Computed values

We ran rev-vdW-DF2 on an ordered monolayer of the thiol C12H26S (R-SH → RS* + ½ H2, R = dodecyl) on bare β-Mo2N(001) (5.54 molecules per nm², 1 per cell) (remark: not checked against measurements; r2SCAN+rVV10's magnetism here may be an artefact; the uncoated surface has a lower, rebuilt form) and found that its ΔE_rxn per molecule (vs uncoated surface + gas, negative if favourable) is -2.92 eV and its energy change per unit area on reaction of the gas with the uncoated surface (negative if energy is released) is -16.2 eV/nm².

When CoCl adsorbed on Si-terminated CoSi₂(111) precovered with 6.3 I per nm² (A = 1.12 nm²) is calculated with rev-vdW-DF2 (remark: the layer has a lower arrangement that the search missed), the shortest Co–Si bond length between adsorbate and surface is 2.22 angstrom, the minimum Co-Co bond length between adsorbate and surface is 2.59 angstrom, the shortest Cl–Si bond length between adsorbate and surface is 2.27 angstrom and the intramolecular Co–Cl bond length of the adsorbed species is 2.36 angstrom.

When an As_2O≡Ga• centre near the interface of Al₂O₃ on cation-terminated In₀.₅Ga₀.₅As(001) (0.5 Å into the In0.5Ga0.5As from interface 1, the upper cation-terminated (001) face of In0.5Ga0.5As against Al2O3, total charge 0, reaction: Ga• + HF → Ga-F + H) is calculated with r2SCAN (remark: one path at one site in one model; an end point may not be fully relaxed; not checked against measurements), the reaction energy for infinitely separated reactants and products is 0.59 eV.

We ran harmonic transition-state theory on r2SCAN+rVV10//rev-vdW-DF2 on the reaction AlH(EtCp)* → AlH* + (EtCp)* on Al-terminated Ni2Al3(10-11) (remark: the same calculation in rev-vdW-DF2 missed its lab check on barriers) and found that its log10 k_f(200 °C) in s⁻¹ is 9.3, its log10 k_f(300 °C) in s⁻¹ is 9.8, its log10 k_f(400 °C) in s⁻¹ is 10.2 and its lg(k_rev/s⁻¹) at 300 °C, site-normalised, unit coverages is 3.4.

We ran r2SCAN ΔSCF on r2SCAN+rVV10 geometries on a Sn atom (bonded to 4 N) of intact adsorbed Sn(NMe2)4 on fluorinated m-HfO₂(1̄11) slab with 18.3 F atoms per nm² of surface (θ = 0.76 nm⁻²) (remark: not checked against measurements; the surface is metastable, as it has a lower form; a bond of the surface opens) and found that its Sn 3d5/2 binding-energy shift from the gas-phase Sn(NMe2)4 reference (Sn bonded to 4 N) is 2.66 eV, its initial-state part of the Sn 3d5/2 shift (relative to Sn bonded to 4 N in gaseous Sn(NMe2)4) is 3.55 eV and its final-state (screening) part of the Sn 3d5/2 shift (relative to Sn bonded to 4 N in gaseous Sn(NMe2)4) is -0.89 eV.

When the reaction HI* → H* + I* on Ru(0001) precovered with 1.3 dmpd per nm² (1.59 nm² cell, dmpd: 2,4-dimethylpentadienyl) is calculated with harmonic transition-state theory on optB88-vdW//rev-vdW-DF2 (remark: the same calculation in rev-vdW-DF2 missed its lab check on clean surfaces' barriers; any barrier to entering the layer is left out; the saddle is mainly another motion than the bond's breaking), the log10 of the unblocked reaction probability per gas-surface encounter at 300 °C (no blocking by the layer) is 0.0.

We ran ωB97M-V/SMD//B3LYP-D4 on aqueous Si–N cleavage of the Si(NH₂)₂(OH)-NHSiH₃ cluster model of SiN_x with water as the reactant and H₂SO₄ as the promoter (3 extra explicit H2O, [preassociated etchant] = 1 M, associative mechanism) (remark: this method missed its lab check) and found that its ΔE_el for separated reactants → Int4 (adduct) is -142.0 kJ mol⁻¹.

We ran r2SCAN+rVV10 on the band of the torsion of OH bonded to Hf (mixed with the skeletal bend at Hf bonded to Cl and four O; the lower in wavenumber of 2 such; one mode per cell) at the reacting site before the step O-HfCl(OH)2* + H2O → O-Hf(OH)3* + HCl (earlier: HfCl4 binds at O-H and loses Cl as HCl, then H2O replaces the grafted group's Cl with OH, releasing HCl (twice)) on hydroxylated α-cristobalite SiO₂(101) (single silanols, 4.9 OH/nm²) (simulation cell of 1.6 nm²) (remark: less sure, as it couples to atoms that were held) and found that its participation of the named motion in the band is 63 %.

When a native O interstitial adjacent to a W substitutional on Hf in ordered Hf₀.₅Zr₀.₅O₂ in #7 (polar orthorhombic phase, Hf and Zr in alternate (001) planes, charge -2, spin 1, about C1 symmetry, nucleus: O with 1 W at 2.08 Å, 2 Zr at 2.13 to 2.30 Å and 1 Hf at 2.24 Å, 2.08 Å from the atom with the most spin) is calculated with PBEsol on HSE06 geometries, the isotropic hyperfine interaction with the oxygen-17 nucleus is 0.01 MHz, the axial component of the ¹⁷O hyperfine tensor, (A∥ − A_iso)/2 is 2.57 MHz, the ¹⁷O quadrupolar coupling constant C_Q is -2.69 MHz and the spin-up minus spin-down electron count in the atom's Voronoi cell is 0.069 electrons.

We ran rev-vdW-DF2 on an ordered monolayer of the phosphonic acid C6H6F9O3P (R-PO(OH)2 → RPO3H* + ½ H2, R = 1H,1H,2H,2H-perfluorohexyl) on bare Ag(111) (2.78 molecules per nm², 1 per cell) (remark: this kind of calculation missed its lab check; such tilts were far too large) and found that its inclination of the molecular tails to the surface normal is 54 °.

When an originally bare a-Al₂O₃ slab with 9.9 S atoms/nm² substituted on O sites (cell area 1.11 nm²) is calculated with r2SCAN+rVV10 (remark: a rebuilt layer, which a real surface needn't reach; from a provisional projection; one patch of a glass that a learned potential made; the slab may be too thin), the average ICOHP of the intact Al–O back bonds before surface modification (lifted surface Al bonded to 3 added S) is -4.99 eV and the ⟨ICOHP⟩ of intact Al–O back bonds after modification (lifted surface Al carrying 3 added S) is -4.69 eV.

When a C atom (bonded to 3 H and N; C-N 1.45 Å; one of 6 alike) of intact adsorbed Hf(NMe2)4 on partially F-terminated AlN(0001) (three F to every four top Al atoms) (θ = 1.00 nm⁻²) is calculated with r2SCAN on r2SCAN+rVV10 geometries (remark: the slab has an unscreened polarization field; partly dissociated, with a bond stretched by over 18%; a bond of the surface opens), the net Bader charge of the carbon atom in the ground state is 0.35 e, the QTAIM charge of C in the presence of the core hole, including the hole's charge is -0.76 e, the ΔN_Bader of the adsorbate (core-hole state minus ground state, overestimates charge transfer) is 0.13 and the difference between the highest and lowest initial-state C 1s shifts of like atoms is 0.52 eV.